Calculated properties

| Formula | Space group | System | Theory | Remark | Result |
|---|---|---|---|---|---|
| Co2 Nb1 | P63/mmc | +1.6% biaxial strain parallel to (0001), zero out-of-plane strain | HSE06 | doubtful: the cells may be in different spin or electronic states, so their differences needn't come from the stated change | DOS within ~0.4 eV of EF 0.519 states/eV per atom; spin polarization near the Fermi level -9.67 %; highest spin magnetic moment among all atomic sites 2.132 Bohr magnetons |
| O4 Ru1 Ti1 | C2/m | - | SevenNet-0 (machine-learned potential) | - | bulk modulus K 157 GPa |
| Ba1 H6 Te1 | C2 | - | PBEsol | - | mass density 4.221 g cm⁻³; mean nearest-neighbour (NN) spacing 2.038 angstrom; lattice constant a 6.597 angstrom; lattice parameter b 7.043 angstrom; c-axis length 4.598 angstrom; lattice angle β of the conventional cell 93.75 deg |
| NbSn2S6 | R-3 | - | HSE06 | - | DOS within ~0.2 eV of EF 0.211 states/eV per atom |
| CaWS4 | I41/a | - | PBEsol | - | median photon energy hν for optical transitions 3.528 eV |
| Bi1 Cu2 La1 O2 Te2 | Cmm2 | - | r²SCAN | - | median photon energy hν for optical transitions 3.654 eV |
| Ba1 La1 P2 Pd2 | P-3m1 | - | LDA | - | DOS within ~0.2 eV of EF 0.264 states/eV per atom |
| Li1 O6 Ru1 Y2 | C2/m | at 10 GPa | HSE06 | - | V/N 10.5 Å3/atom |